DFT results

Calculations on the (1 0 0) surface plane of Co1 Nb1 P1 (space group #62) (12.1 Å film) with HSEsol yield a calculated Eg of 0.00 eV.

Calculations on the point defect As_Te (5-fold site) in Na2 Pt1 Te2 (space group #36) (1 in 12) with DFT (PBEsol) (remark: doubtful: the moment doesn't fit the electron count, so bands are partly filled on this k-mesh) yield a calculated largest gap near EF of 0.374 eV and a calculated energy gap between occupied and unoccupied states of 0.000 eV.

With r²SCAN+rVV10, we obtain for the (1 0 0) surface plane of As2 Ga4 In1 Sb3 (space group #119) (4.3 Å film) a conduction band minimum below the vacuum level of 4.05 eV.

Calculations on Ag substituting for Pd in Sr6PdZn (space group P-31c) (1 in 4) with r2SCAN meta-GGA yield a lattice parameter along the a axis of 7.649 Å, a lattice parameter c of 14.57 Å, an average bond length at the dopant site (6 nearest neighbors) of 3.167 Å and a volume change per atom of 1.042 %.

Calculations on Al1 Mg1 Rh1 Zr1 (space group #216) with r2SCAN meta-GGA yield a calculated largest gap near EF of 0.717 eV and a calculated energy gap between occupied and unoccupied states of 0.717 eV.

With HSE06 hybrid DFT, we obtain for the (11-20) surface of ZnIn4P4S (space group R3m) (6.2 Å film) an ionization potential of 5.67 eV.

With r2SCAN meta-GGA, we obtain for Au7 Ca6 Ga1 (space group #146) (close pair) a density of states N(E) averaged over approximately EF ± 0.4 eV of 0.433 states/eV per atom.

With DD-RSH-CAM, we obtain for the neutral point defect V_Os in H6 Li4 Os1 (space group #167) (44-atom cell) a total magnetization of the cell of 2 Bohr magnetons and a largest atomic spin magnetic moment of 0.937 Bohr magnetons.

With DFT (PBEsol), we obtain for a (001) film of Sr3AgIn (about 11 Å thick ({110} on the underlying tetragonal axes), with Tl for the outermost In) a workfunction of 2.92 eV.

With PBEsol+DMFT, we obtain for Ru1 S1 (space group #129) a largest paramagnetic-state d-shell local moment at long times of 0.024 Bohr magnetons, a largest instantaneous d-electron local moment of 1.535 Bohr magnetons and a quasiparticle mass renormalisation of 1.133.

With DFT (PBEsol), we obtain for Ag3 Co2 Cu1 (space group #156) a transverse elastic wave velocity in the polycrystal of 2.220 km/s and an elastic Debye temperature θD of 309.0 K.

With DFT (PBEsol), we obtain for Ga3BN2P2 (space group P3m1) a bulk modulus B0 of 135 GPa.

With MACE-MPA-0 (machine-learned potential), we obtain for the neutral point defect V_N (5-fold site) in N8 Sc1 Zr6 (space group #225) (30-atom cell, from the pure elements) a formation energy E_f of 3.45 eV.

With HSE06 hybrid DFT, we obtain for the (1 1 0) surface plane of Bi2 Hf1 Mg1 Pt2 (space group #122) (9.1 Å film) (remark: doubtful: it includes the strain energy of another functional's geometry) a surface energy per unit area of 1.10 J m⁻².

With r2SCAN meta-GGA, we obtain for the point defect Ti_Pd in Pd2 Ta1 (space group #71) (1 in 18) a density of states N(E) averaged over approximately EF ± 0.4 eV of 0.639 states/eV per atom.

Calculations on Ge1 Pd2 Si3 Ti4 (space group #38) with DFT (PBEsol) yield a bulk modulus B0 of 165 GPa.